Pt6 Ta1 V1 (Cmmm), biaxially strained by +1.6% in the (001) plane | r2SCAN meta-GGA | volume: 15.5 Å³/atom
Ca2Pt2Ga (C2/m) | HSE06 hybrid DFT | volume: 21.4 Å³/atom